DFT results

orthorhombic ordered Mg₀.₅Cd₀.₅S₀.₅Se₀.₅ [#31], (100) face, 6.2 Å thick / HSE06 hybrid DFT / theoretical band gap: 3.2 eV
trigonal ordered Cd₀.₅Hg₀.₅S₀.₅Se₀.₅ [#156], (11-20) face, 8.5 Å thick / r2SCAN meta-GGA / theoretical band gap: 1.6 eV
BeZn2SeTe2 [P3m1], (11-20) surface, 8.2 Å film / HSE06 hybrid DFT / theoretical band gap: 2.9 eV
SnMoSe3Te [Pm] / HSE12s / theoretical band gap: 0.0 eV